Simulation summary

We ran MACE-MPA-0 (machine-learned potential) on the (100) facet of YPtGa3 in #119 (8.1 Å thick layer) and found that its surface energy per unit area is 1.05 J/m2.
When a two-dimensional (2D) nanosheet of ordered ScSbSe0.5Te2.5 in #8 (1-layer slab) is calculated with MACE-MPA-0+D3(BJ) (machine-learned potential), the cleaving energy is 0.49 J/m2.
We ran r2SCAN on a sheet of Bi4Te3Se3 and found that its CBM depth below vacuum is 4.72 eV.
When a sheet of GaSe in P-6m2 (2 layers) is calculated with PET-OMAD-S+D3(BJ) (machine-learned potential), the cleaving energy is 0.50 J/m2.
When Mg2Cd2HgTe5 in R3m is calculated with MACE-MPA-0 (machine-learned potential), the ΔE_f is -0.59 eV/atom.
When ScZnAlO4 in #74 is calculated with B3LYP, the calculated VBM–CBM gap is 5.78 eV.
When ordered Ge0.5Si0.5O2 in #65 is calculated with PBE+D3(BJ) (remark: doubtful: it includes the strain energy of another functional's geometry), the ΔE_f is -2.15 eV/atom.
We ran RPBE on AlGaBP3 in #6 (remark: doubtful: it includes the strain energy of another functional's geometry) and found that its ΔH_mix relative to Ga2BP3 (Pm) and Al2BP3 (Pm) is 1.556 meV per atom.